DFT results

| Compound | Space group | System | Functional | Result |
|---|---|---|---|---|
| Sr2ScO3Cl | No. 129 | uniaxial strain ε = +1.5% along [110] | PBEsol | calculated smallest direct gap 4.114 eV |
| Pb3ZnSe4 | No. 123 | - | HSE06 | calculated smallest direct gap 0.587 eV; hole mass (harmonic mean over directions) 0.126 m_e |
| AlB5N6 | P3m1 | +2.25% biaxial strain in the (0001) plane, other dimensions held | r²SCAN | calculated smallest direct gap 5.795 eV |
| Li2TlAlSe4 | No. 82 | (001)-plane biaxial strain: -3%, cell clamped out of plane | PBEsol+D3(BJ) | calculated smallest direct gap 1.627 eV |